B1 Ge2 Mn6 (P31m, No. 157), neutral Ge monovacancy, 27-atom cell by r2SCAN+rVV10 → electronic DOS in a window of about ±0.4 eV centered on the Fermi energy 0.505 states/eV per atom, spin polarization P close to the Fermi level -32.69 %, net spin magnetisation per cell 58.62 μ_B, largest single-site spin moment (m_max) 3.677 μ_B